First-principles data

With r²SCAN+SOC, we obtain for a rhodium dopant on a silicon site in hexagonal Nb5Si3 [P63/mcm, No. 193] (1 in 12) a density of electronic states g(E) within roughly 0.4 eV on either side of the Fermi level of 0.643 states/eV per atom.

Calculations on neutral interstitial copper in orthorhombic In2CuAu8 [Immm, No. 71] (33-atom cell) with r²SCAN yield a density of electronic states g(E) within roughly 0.4 eV on either side of the Fermi level of 0.303 states/eV per atom.

Calculations on Zr3Ti3NbN7 [Cm] with r²SCAN+rVV10 yield a density of electronic states g(E) within roughly 0.4 eV on either side of the Fermi level of 0.382 states/eV per atom.

Calculations on a neutral vacant vanadium site (next to 4 Al, 2 Co and 8 V) in tetragonal AlCoV2 [I4/mmm, No. 139] (32-atom cell) with LDA yield a density of electronic states g(E) within roughly 0.4 eV on either side of the Fermi level of 1.055 states/eV per atom, a spin polarisation near the Fermi level of 0.00 %, a total spin magnetic moment of the cell of 1.49 μB and a maximum spin magnetic moment on a single atom of 0.188 μB.

With GGA-PBEsol, we obtain for a neutral titanium antisite on the silicon site (next to 5 Si, 1 Ti, 3 W and 1 Zr) in orthorhombic W2TiZrSi8 [C222, No. 21] (24-atom cell) a density of electronic states g(E) within roughly 0.4 eV on either side of the Fermi level of 0.366 states/eV per atom.

With r²SCAN-L, we obtain for cubic Nb3CaBa4O12 [Im-3m, No. 229] a density of electronic states g(E) within roughly 0.4 eV on either side of the Fermi level of 0.285 states/eV per atom.

Calculations on trigonal Co4WNb [P-3m1, No. 164] with OFR2 yield a density of electronic states g(E) within roughly 0.4 eV on either side of the Fermi level of 1.494 states/eV per atom.

Calculations on trigonal Sn3AuCa3Ge2 [P31m, No. 157] with r²SCAN+SOC yield a density of electronic states g(E) within roughly 0.4 eV on either side of the Fermi level of 0.377 states/eV per atom.

Calculations on a neutral vacant platinum site (8-fold site) in tetragonal Zn2CuPt2Ti2Mg [P-4m2, No. 115] (32-atom cell) with WC yield a density of electronic states g(E) within roughly 0.4 eV on either side of the Fermi level of 0.594 states/eV per atom.

With HSE, we obtain for a carbon dopant on a boron site in CrB-type MnB (8.33% C) a density of electronic states g(E) within roughly 0.4 eV on either side of the Fermi level of 0.266 states/eV per atom, a spin polarisation near the Fermi level of -18.49 %, a total spin magnetic moment of the cell of 35.7 μB and a maximum spin magnetic moment on a single atom of 3.263 μB.

With AM05, we obtain for Sn substituting for Ga (site 1 of 3) in Ga3Al5N7As [Cm] (1 in 6) a density of electronic states g(E) within roughly 0.4 eV on either side of the Fermi level of 0.076 states/eV per atom.

Calculations on a neutral Pt interstitial in 1T-PtSe2 [P-3m1] (27-atom cell) with optB86b-vdW yield a density of electronic states g(E) within roughly 0.4 eV on either side of the Fermi level of 0.357 states/eV per atom.

Calculations on a neutral vacant copper site in tetragonal Al4CuTi5 [P4/mmm, No. 123] (40-atom cell) with GGA-PBEsol yield a density of electronic states g(E) within roughly 0.4 eV on either side of the Fermi level of 0.933 states/eV per atom.

With HSEsol, we obtain for cubic InCuNi4 [F-43m, No. 216] (remark: not the ground state; doubtful) a density of electronic states g(E) within roughly 0.4 eV on either side of the Fermi level of 0.612 states/eV per atom.

With optB88-vdW, we obtain for tetragonal Rh5Sc2P2 [P4/mmm, No. 123] a density of electronic states g(E) within roughly 0.4 eV on either side of the Fermi level of 0.532 states/eV per atom.

With GGA-PBEsol, we obtain for tetragonal Al4ZnTi5 [P4/mmm, No. 123] a density of electronic states g(E) within roughly 0.4 eV on either side of the Fermi level of 0.905 states/eV per atom.

With r²SCAN, we obtain for an iron dopant on a palladium site (site 3 of 3) in trigonal CuPd2Y3 [P-3m1, No. 164] (1 in 12) a density of electronic states g(E) within roughly 0.4 eV on either side of the Fermi level of 0.642 states/eV per atom, a spin polarisation near the Fermi level of -2.60 %, a total spin magnetic moment of the cell of 1.996 μB and a maximum spin magnetic moment on a single atom of 2.751 μB.

With r²SCAN+D3(BJ), we obtain for P substituting for As in Cu2AsO4 [I41/amd] (1 in 4) a density of electronic states g(E) within roughly 0.4 eV on either side of the Fermi level of 0.301 states/eV per atom, a spin polarisation near the Fermi level of -99.52 %, a total spin magnetic moment of the cell of 4 μB and a maximum spin magnetic moment on a single atom of 0.400 μB.

With r²SCAN, we obtain for a gallium dopant on a platinum site in α-Pt2Si (12.5% Ga) a density of electronic states g(E) within roughly 0.4 eV on either side of the Fermi level of 0.361 states/eV per atom.

Calculations on W substituting for Co in TiCo [Pm-3m] (1 in 16) with GGA-PBEsol yield a density of electronic states g(E) within roughly 0.4 eV on either side of the Fermi level of 1.041 states/eV per atom, a spin polarisation near the Fermi level of 13.98 % and a maximum spin magnetic moment on a single atom of 0.822 μB.

Calculations on orthorhombic ordered Hf0.75Zr0.25Ru [Pmmm, No. 47] with HISS yield a density of electronic states g(E) within roughly 0.4 eV on either side of the Fermi level of 0.122 states/eV per atom.

Calculations on triclinic Al3Ga4Ag [P-1, No. 2] with HSE yield a density of electronic states g(E) within roughly 0.4 eV on either side of the Fermi level of 0.342 states/eV per atom.

With optB86b-vdW, we obtain for a neutral vacant rhodium site (site 2 of 3) in tetragonal InRh4Sr2As3 [P-4m2, No. 115] (30-atom cell) a density of electronic states g(E) within roughly 0.4 eV on either side of the Fermi level of 0.612 states/eV per atom.

Calculations on As substituting for Ge (next to 6 Os and 3 Sc) in ScOsGe [P-62m] (1 in 9) with LDA yield a density of electronic states g(E) within roughly 0.4 eV on either side of the Fermi level of 0.355 states/eV per atom.